Calculated properties

Calculations on Si<sub>4</sub>TaTiW<sub>2</sub> in #25 with DFT (PBEsol) yield a Hill-averaged shear modulus G<sub>H</sub> of 90.45 GPa, a modulus of elasticity (Hill average) of 235.4 GPa, a polycrystalline Poisson's ratio ν (Hill average) of 0.301, a polycrystalline longitudinal elastic wave velocity v<sub>l</sub> of 5.662 km s⁻¹, a speed of sound (shear waves, polycrystal) of 3.019 km s⁻¹ and a Debye temperature from elastic constants of 408.8 K.
With PET-MAD-S 1.6+D3(BJ) (machine-learned potential), we obtain for S<sub>2</sub>Sb<sub>4</sub>Se<sub>3</sub>Te in #6 a Hill-averaged shear modulus G<sub>H</sub> of 15.01 GPa, a modulus of elasticity (Hill average) of 36.96 GPa, a max. Γ phonon freq. (computed cell) of 235.9 cm⁻¹, a mixing enthalpy with respect to R-3m Sb<sub>2</sub>STe<sub>2</sub> and R-3m Sb<sub>2</sub>SSe<sub>2</sub> of 1.876 meV atom⁻¹ and a polycrystalline Poisson's ratio ν (Hill average) of 0.231.
With PET-OMat-S (machine-learned potential), we obtain for AgAl<sub>5</sub> in #164 a Hill-averaged shear modulus G<sub>H</sub> of 26.31 GPa, a modulus of elasticity (Hill average) of 70.81 GPa, an elastic tensor component C<sub>11</sub> of 108.2 GPa, an elastic tensor component C<sub>12</sub> of 56.56 GPa, an elastic tensor component C<sub>13</sub> of 61.86 GPa and an elastic tensor component C<sub>33</sub> of 110.5 GPa.
With SevenNet-l3i5 (machine-learned potential), we obtain for BaGe<sub>2</sub>NiRh in #119 (remark: doubtful: it relaxed to a cell whose proportions differ from the given one's by over 8%) a Hill-averaged shear modulus G<sub>H</sub> of 18.47 GPa, a modulus of elasticity (Hill average) of 49.06 GPa, an elastic tensor component C<sub>11</sub> of 89.23 GPa, an elastic tensor component C<sub>12</sub> of 29.40 GPa, an elastic tensor component C<sub>13</sub> of 38.12 GPa and an elastic tensor component C<sub>33</sub> of 50.93 GPa.